Task: estimate the DFT-PBEsol result for rutile-type ruthenium(IV) oxide (uniaxial strain ε = -1% along [001]).
Answer: lattice constant a 4.483 Å, c-axis lattice parameter 3.061 Å, volumetric mass density 7.183 g/cm3, mean distance to the closest neighbouring atom 1.934 Å, shortest bond length from O to its first coordination sphere 1.934 Å and longest O bond length in the first coordination shell 1.967 Å
Experimentally, unstrained RuO2 (P42/mnm) has a = 4.49, c = 3.106 Å. Experimentally, unstrained RuO2 (tetragonal, P42/mnm) has a density of 7200 kg/m³.

Q: What does DFT-r2SCAN give for orthorhombic N₇Ti₄Zr₃ (Immm) (under biaxial strain of -1% in the (100) plane)?
A: The DOS within ~0.4 eV of EF is 0.378 states/eV per atom.